BrIKLi (R3m, No. 160), at 1.5 GPa by PBEsol => calculated band gap 3.74 eV
LaLiO<sub>7</sub>Sb<sub>2</sub> (I-4m2, No. 119) by PBE => calculated band gap 0.43 eV